tmm adsorbed on Al/Ru-terminated RuAl(110), tmm: trimethylenemethane by rev-vdW-DF2 (remark: this method missed its lab check) -> formation energy (against CH4(g) and H2(g)) 2.73 eV
Al-site-doped AlAs (F-43m) with 6.8×10²⁰ C atoms per cm³ (3.12% of that sublattice), periodically doped with neutral impurities, r2SCAN cell parameters from before doping, excluding SOC by TASK on r2SCAN geometries (remark: not checked against measurements) -> mean energy of the majority-spin C p level in the conduction band (above the valence band edge) 2.94 eV, bottom of the majority-spin C p level in the conduction band (above the valence band edge) 2.70 eV, top of the majority-spin C p level in the conduction band (above the valence band edge) 3.38 eV, filling of the majority-spin C p level in the conduction band 0.0 %, share on C of the majority-spin C p level in the conduction band 27 %
lone Zn ad-atom on Al(100) by r2SCAN+rVV10 -> distance to the nearest Al atom (at its lowest site) 2.49 Å, height above the clean surface's outermost atom (at its lowest site) 1.22 Å, magnitude of its Hirshfeld spin moment (at its lowest site) 0.00 μB
alpha-GaN, Li-for-Ga substitution adjacent to the Li interstitial (Li_Ga–Li_i), charge 0, spin 1/2, about Cs symmetry, nucleus: Ga with 4 N at 1.93 to 1.96 Å, 1.94 Å from the atom with the most spin by HSE06 (remark: the isotropic part lacks core polarization) -> principal ⁶⁹Ga hyperfine value (smallest in size) -84.8 MHz, principal ⁶⁹Ga hyperfine value (middle in size) -86.3 MHz, principal ⁶⁹Ga hyperfine value (largest in size) -90.0 MHz
polar o-phase (Pca21) Hf0.5Zr0.5O2 (011) film with 8 layers of metal ions and vacuum on both sides, polar axis along [001], Hf and Zr ordered in alternate layers, 1×2 supercell, OH⁻ and H⁺ adsorbed on the positive and negative faces respectively, 3 of each per 75 Å² by r2SCAN+rVV10 (remark: not checked against measurements; it may have no barrier to the lower form; only metastable) -> mean bond length in cation layer 1 (counted from the polarization's positive face) 2.079 Å, mean bond length in cation layer 2 (counted from the polarization's positive face) 2.143 Å, mean bond length in cation layer 3 (counted from the polarization's positive face) 2.140 Å, mean bond length in cation layer 4 (counted from the polarization's positive face) 2.150 Å, mean bond length in cation layer 5 (counted from the polarization's positive face) 2.155 Å, mean bond length in cation layer 6 (counted from the polarization's positive face) 2.144 Å
amorphous InGaZnO4 of low density (4.75 g/cm³), O atom (of a hydroxyl; neighbours In at 2.20 Å (which has 4 O), In at 2.25 Å (5 O), In at 2.34 Å (6 O); H at 0.972 Å; 0.97 Å from the defect) at interstitial H (charge +1; as a hydroxyl; nearest metals In at 2.5 Å, In at 2.6 Å, In at 2.7 Å, Zn at 2.9 Å and Ga at 3.2 Å), 1 eV broadening, energy scale calibrated to ZnO's measured peak by r2SCAN with a full core hole (remark: such values missed their lab check; a learned potential made the glass) -> onset of the O K-edge absorption (where the cross-section reaches 0.25 Mb) 533.39 eV, centroid of the O K-edge absorption (over 528 to 548 eV) 539.02 eV, peak energy of the O K-edge absorption (1st of 2 peaks) 535.3 eV, peak energy of the O K-edge absorption (2nd of 2 peaks) 538.2 eV
reaction of adsorbed SiH4 with adsorbed Br to form adsorbed SiH3 and adsorbed HBr on the Si-terminated (110) facet of Mo5Si3 by RPBE//rev-vdW-DF2 (remark: not checked against measurements) -> reaction energy (each species adsorbed separately) 1.10 eV
densified vitreous SiO2, reaction Si-O + H2 → Si-H + H-O of one molecule with one Si-O bond, precursor state, intact molecule beside a representative 1.62 Å bond in a 137° Si–O–Si bridge, target Si bound to 4 O, departing O to 2 Si by r2SCAN+rVV10 (remark: the glass is a bond-switching model) -> Bader charge of the attacked Si 3.27 e, Bader charge of the leaving O -1.63 e, Bader charge of the molecule's attacking H 0.03 e, Bader charge of the transferred H -0.02 e
antipolar orthorhombic Pbca ZrO2 with an aluminum cation fraction of 12.5% and a compensating oxygen-vacancy concentration of 3.12% of O sites, in-plane cell vectors of the polar phase's (001) plane scaled by +2% biaxial strain, own orientation of lowest energy, one special quasi-random Zr28Al4O62 cell by r²SCAN (remark: not checked against measurements) -> calculated band gap (counting any defect levels) 3.78 eV
gaseous GaC7H16N, the monomer of Ga2(C5H10N)2(Me)4 (C5H10N has SMILES [NH-]C1CCCC1), from the crystal with space group P21, hypothetical packing copied from the Al analogue by rev-vdW-DF2 -> dipole moment 0.16 D, lowest harmonic wavenumber 10 cm-1
sphalerite ZnTe, Ge-for-Zn substitution (Ge_Zn), net spin moment: 0 μB for charge +2, 1 μB for charge +1 by HISS (remark: from an extrapolated curve; such barriers missed their lab check, and real ones can be far lower) -> classical capture barrier from the configuration-coordinate curves (electron capture at charge +2) 1.91 eV
2H-AlN, Ca-for-Al substitution adjacent to an O-for-N substitution (Ca_Al–O_N), charge +1, spin 1/2, about C1 symmetry, nucleus: N with 4 Al at 1.86 to 1.90 Å, 2.8 Å from the atom with the most spin by HSE06 -> net p spin on the atom (in its PAW sphere) 0.046 electrons
c-In2O3, Pd-for-In substitution (Pd_In), charge 0, spin 1/2, on the In site with 6 O at a mean 2.18 Å, about Ci symmetry, nucleus: O with 1 Pd at 2.06 Å and 3 In at 2.18 to 2.24 Å, 2.06 Å from the atom with the most spin, mean of 2 alike by HSE06 -> isotropic ¹⁷O hyperfine coupling a -13.1 MHz, axial ¹⁷O hyperfine coupling b (A∥ = a + 2b) -3.00 MHz, quadrupole coupling eQVzz/h of ¹⁷O -4.40 MHz, field-gradient asymmetry η 0.43, net spin on the atom (in its Voronoi cell) 0.014 electrons, net s spin on the atom (in its PAW sphere) 0.002 electrons
monoclinic ZrO2 (P21/c), C on O's site next to Sc on Zr's site, charge 0, spin 1/2, on the O site with 3 Zr at a mean 2.09 Å, about C1 symmetry, nucleus: O with 3 Zr at 2.15 to 2.25 Å and 1 Sc at 2.21 Å, 2.66 Å from the atom with the most spin by DD-PBE0 on HSE06 geometries (remark: this charge is never the stable one) -> isotropic ¹⁷O hyperfine coupling a -20.3 MHz, axial ¹⁷O hyperfine coupling b (A∥ = a + 2b) -6.25 MHz, quadrupole coupling eQVzz/h of ¹⁷O 0.81 MHz, net spin on the atom (in its Voronoi cell) 0.044 electrons
the gas-phase silylation Cu(dmap)2 + SiH2Cl2 → Cu(SiHCl2)(dmap) + Hdmap, Hdmap: 1-dimethylamino-2-propanol, dmap: 1-dimethylamino-2-propoxide by ωB97M-V//ωB97X-D3(BJ) (remark: not checked against measurements) -> transition-state enthalpy at 298 K (relative to the separated reactants, doublet path, step 1 of 2) 35.0 kJ/mol
(0001)-oriented α-Al2O3 with a hydroxylated surface, 15.3 bridge-bonded OH per nm², reaction O-AlMeCl* + O3 → O-AlCl(OOOMe)* (oxidant's insertion; following O-H* + AlMe2Cl → O-AlMeCl* + CH4; the grafted Al is bonded to one O and two OH of the surface), A = 1.37 nm² per surface cell by transition-state theory on ωB97M-V//r2SCAN+rVV10 (remark: not checked against measurements; a barrierless path may exist; a higher saddle may lie on the way; its electronic state is in doubt; one determinant describes ozone poorly; the saddle covers only a later part of the step) -> log10 of the rate constant of crossing the barrier in s⁻¹ (from the start of the path, 100 °C) 8.3, log10 of the rate constant of crossing the barrier in s⁻¹ (from the start of the path, 200 °C) 8.9, log10 of the rate constant of crossing the barrier in s⁻¹ (from the start of the path, 300 °C) 9.4, log10 of the rate constant of crossing the barrier in s⁻¹ (from the start of the path, 400 °C) 9.7